Calculated properties

When osmium incorporated on the iron sublattice (Os(Fe)) in CaRuFeSi2 (#119) (1 in 5) is calculated with AM05, the average DOS within approximately ±0.4 eV of the Fermi level is 0.696 states/eV per atom.
When niobium incorporated on the tungsten sublattice (Nb(W)) in Ti2WMoTe8 (#187) (1 in 4) is calculated with r²SCAN+rVV10, the average DOS within approximately ±0.4 eV of the Fermi level is 0.389 states/eV per atom.
We ran DFT-PBEsol on cadmium incorporated on the aluminum sublattice (Cd(Al)) in Ta4AlC3 (#194) (16.7% Cd) and found that its average DOS within approximately ±0.4 eV of the Fermi level is 0.276 states/eV per atom.
We ran DFT-r2SCAN on ruthenium incorporated on the chromium sublattice (Ru(Cr)) in cubic Laves phase NbCr2 (1 in 16) and found that its average DOS within approximately ±0.4 eV of the Fermi level is 1.098 states/eV per atom.
We ran DFT-r2SCAN on aluminum incorporated on the indium sublattice (Al(In)) in Ti8In2C3N3 (#164) (12.5% Al) and found that its average DOS within approximately ±0.4 eV of the Fermi level is 0.328 states/eV per atom.
When Hf3Zr2S6Te4 (#8) is calculated with BEEF-vdW, the average DOS within approximately ±0.4 eV of the Fermi level is 0.241 states/eV per atom.
When aluminum incorporated on the platinum sublattice (Al(Pt)) (site 1 of 3) in Zr3Pt4 (#148) (1 in 16) is calculated with AM05, the average DOS within approximately ±0.4 eV of the Fermi level is 0.647 states/eV per atom.
We ran DFT-HSE06 on a neutral lanthanum-on-palladium antisite defect (La(Pd)) in LaPd2O4 (#88) (28-atom cell) and found that its average DOS within approximately ±0.4 eV of the Fermi level is 0.342 states/eV per atom.
We ran r²SCAN+rVV10 on lithium incorporated on the molybdenum sublattice (Li(Mo)) in A15 Mo3Al (#223) (1 in 24) and found that its average DOS within approximately ±0.4 eV of the Fermi level is 0.489 states/eV per atom.
When a neutral N interstitial in ZrCoGa2 (Cmcm) (32-atom cell) is calculated with HISS, the average DOS within approximately ±0.4 eV of the Fermi level is 0.327 states/eV per atom.
We ran MS-PBEl on a neutral yttrium-on-copper antisite defect (Y(Cu)) in Mg11YCu (#12) (52-atom cell) and found that its average DOS within approximately ±0.4 eV of the Fermi level is 0.469 states/eV per atom.
When Ti8Fe6IrRh (#139) is calculated with DFT-r2SCAN (remark: doubtful), the average DOS within approximately ±0.4 eV of the Fermi level is 0.560 states/eV per atom, the spin polarisation near the Fermi level is 17.27 %, the largest local spin magnetic moment μ_spin is 1.459 μB and the mixing energy relative to Ti4Fe3Rh and Ti4Fe3Ir in the P4/mmm structure is -1.979 meV atom⁻¹.
We ran DFT-r2SCAN on aluminum incorporated on the gallium sublattice (Al(Ga)) in Zr2PdNiCu2Ga2 (#115) (1 in 8) and found that its average DOS within approximately ±0.4 eV of the Fermi level is 0.395 states/eV per atom.
We ran r²SCAN+D3(BJ) on nitrogen incorporated on the oxygen sublattice (N(O)) in anti-ThCr2Si2-type La2BiO2 (1 in 10) and found that its average DOS within approximately ±0.4 eV of the Fermi level is 0.167 states/eV per atom.
When Sc4InAl (#38) is calculated with DFT-PBEsol, the average DOS within approximately ±0.4 eV of the Fermi level is 1.161 states/eV per atom.
We ran DFT-HSE06 on CrIr5 (Amm2) and found that its average DOS within approximately ±0.4 eV of the Fermi level is 0.680 states/eV per atom.
When Ta2RuNi5 (#65) is calculated with DFT-HSE06, the average DOS within approximately ±0.4 eV of the Fermi level is 0.314 states/eV per atom.
When TaV2Mn3 (#123) is calculated with HISS, the average DOS within approximately ±0.4 eV of the Fermi level is 0.176 states/eV per atom.
When Ru substituting for Rh in Ir2RhGa4 (I4/mmm) (1 in 4) is calculated with DFT-PBEsol, the average DOS within approximately ±0.4 eV of the Fermi level is 0.418 states/eV per atom.
We ran DFT-HSE06 on nitrogen incorporated on the oxygen sublattice (N(O)) (next to 1 Ru and 2 W) in RuWO5 (#38) (under -0.75% of biaxial strain in the (100) plane (on the ordered crystal's own axes), 20% N) and found that its average DOS within approximately ±0.4 eV of the Fermi level is 0.139 states/eV per atom.
We ran DFT-HSE06 on Zn substituting for In (site 2 of 3) in Hf6In5Sb (Cmmm) (1 in 15) and found that its average DOS within approximately ±0.4 eV of the Fermi level is 0.479 states/eV per atom.
We ran DFT-HSE06 on PdNiAuIn2 (#156) and found that its average DOS within approximately ±0.4 eV of the Fermi level is 0.353 states/eV per atom.
We ran DFT-r2SCAN on a neutral vacancy on the hafnium sublattice (V(Hf)) in HfSb2 (#129) (24-atom cell) and found that its average DOS within approximately ±0.4 eV of the Fermi level is 0.419 states/eV per atom.
When magnesium incorporated on the scandium sublattice (Mg(Sc)) in Sc2RuNi (#225) (1 in 16) is calculated with DFT-HSE06, the average DOS within approximately ±0.4 eV of the Fermi level is 0.295 states/eV per atom.
We ran DFT (LDA) on selenium incorporated on the arsenic sublattice (Se(As)) (site 1 of 2) in Y4As3Sb (#65) (1 in 12) and found that its average DOS within approximately ±0.4 eV of the Fermi level is 0.148 states/eV per atom.
When tin incorporated on the gallium sublattice (Sn(Ga)) (site 2 of 3) in Ca2Au3Ga4Al (#21) (1 in 12) is calculated with r²SCAN+SOC, the average DOS within approximately ±0.4 eV of the Fermi level is 0.374 states/eV per atom.
We ran DFT-PBEsol on gallium incorporated on the aluminum sublattice (Ga(Al)) in NbCo3Al2 (#123) (1 in 8) and found that its average DOS within approximately ±0.4 eV of the Fermi level is 0.613 states/eV per atom.
When a neutral Zr-on-Zn antisite (site 1 of 2) in HfZr12Zn3 (P4/mmm) (32-atom cell) is calculated with DFT-r2SCAN, the average DOS within approximately ±0.4 eV of the Fermi level is 1.078 states/eV per atom.
When MgYIr4 (F-43m) is calculated with WC, the average DOS within approximately ±0.4 eV of the Fermi level is 0.817 states/eV per atom.
We ran r²SCAN+SOC on a neutral magnesium-on-rhodium antisite defect (Mg(Rh)) (14-fold site) in MgRh3B (#38) (30-atom cell) and found that its average DOS within approximately ±0.4 eV of the Fermi level is 0.581 states/eV per atom.
When a neutral Ti vacancy (site 2 of 2) in NbTi3O8 (C2/m) (36-atom cell) is calculated with DFT-r2SCAN, the average DOS within approximately ±0.4 eV of the Fermi level is 0.265 states/eV per atom.
When lanthanum incorporated on the scandium sublattice (La(Sc)) (14-fold site) in Sc3CAs (#63) (8.33% La) is calculated with vdW-DF-cx, the average DOS within approximately ±0.4 eV of the Fermi level is 0.804 states/eV per atom.